Compound & Case & Theory & Remark & ΔE_ads for the molecularly adsorbed state (negative = stable) [eV] \\
\hline
amorphous SiO2 with 4.1 OH per nm² & HfCl4 adsorbed on a full inhibitor layer of CF3COOH (bound by CF3COOH + OH* → C2O2F3* + H2O; 3.4 per nm²), 1.45 nm² cell & HSE06-D3(BJ)//r2SCAN+rVV10 & not checked against measurements; one patch of a glass that a learned potential made; the slab has a lower form & -0.65 \\
bare Ru(0001) & octylphosphonic acid adsorbed, 1.57 nm² cell & r2SCAN+rVV10 & crowded by its periodic images & -2.33 \\
bare W(110) surface & HCOOH adsorbed, slab cell with a surface area of 1.13 nm² & RPBE//r2SCAN+rVV10 & not checked against measurements & -0.75 \\
clean (100) surface of TiN & MoCl5 adsorbed on a full inhibitor layer of bis(dimethylamino)dimethylsilane (bound by SiMe2(NMe2)2 → SiC4H12N* + C2H6N*; 1.1 per nm²), less one molecule per cell,, slab cell with a surface area of 1.78 nm² & r2SCAN+rVV10 & not checked against measurements & -6.82 \\
amorphous Si3N4 with 4.3 NH2 and 4.3 NH per nm² & bis(ethylcyclopentadienyl)ruthenium adsorbed on a full inhibitor layer of butyltrihydroxysilane (bound by Si(nBu)(OH)3 + NH2* → SiC4H11O3* + NH3; 3.4 per nm²), less one molecule per cell,, 1.16 nm² cell & ωB97M-V//r2SCAN+rVV10 & not checked against measurements; one patch of a glass that a learned potential made; the reference layer relaxed to a lower form; the slab has a lower form & -1.42 \\
bare Cu(111) surface & (cyclopentadienyl)tris(dimethylamido)hafnium adsorbed on a full inhibitor layer of 1,2,4-triazole (bound by triazole → C2H2N3* + ½ H2; 5.4 per nm²), slab cell with a surface area of 1.48 nm² & r2SCAN+rVV10 & not checked against measurements & -1.32 \\
bare Mo(110) surface & MoO2Cl2 adsorbed on a full inhibitor layer of benzenethiol (bound by PhSH → C6H5* + S* + ½ H2; 2.0 per nm²), slab cell with a surface area of 1.54 nm² & rev-vdW-DF2//r2SCAN+rVV10 & not checked against measurements & -1.85 \\
m-ZrO2(-111) hydroxylated with 4.5 bridging OH nm⁻² & H2 adsorbed on a full inhibitor layer of butylphosphonic acid (bound by BuPO3H2 + OH* → PC4H10O3* + H2O; 4.5 per nm²), slab cell with a surface area of 1.33 nm² & rev-vdW-DF2//r2SCAN+rVV10 & r2SCAN+rVV10 missed its lab check on layers' densities and losses; the reference surface relaxed to a lower form & -0.07 \\
amorphous Al2O3 with 7.2 OH per nm² & Mo(C6H6)2 adsorbed on a full inhibitor layer of bis(dimethylamino)dimethylsilane (bound by SiMe2(NMe2)2 + H* → SiC4H12N* + C2H7N; 1.8 per nm²), 1.11 nm² cell & optB88-vdW//r2SCAN+rVV10 & not checked against measurements; a structure isn't fully relaxed; one patch of a glass that a learned potential made; the slab has a lower form & -0.81 \\
native oxide of Co metal (wurtzite CoO(0001) model, 5.7 bridging OH groups per nm²) & MoO2Cl2 adsorbed, slab cell with a surface area of 1.40 nm² & optB88-vdW//r2SCAN+rVV10 & not checked against measurements; includes a rearrangement of the surface; this method nearly closes the oxide's gap & -2.84 \\
Si(100)-(2×1), with one H on each dimer atom & (2,4-dimethylpentadienyl)(ethylcyclopentadienyl)ruthenium adsorbed, 1.18 nm² cell & r2SCAN+rVV10 & not checked against measurements; crowded by its periodic images & -0.63 \\
amorphous HfO2 with 6.7 OH per nm² & bis(cyclopentadienyl)ruthenium adsorbed, 1.19 nm² cell & HSE06-D3(BJ)//r2SCAN+rVV10 & not checked against measurements; one patch of a glass that a learned potential made & -1.25 \\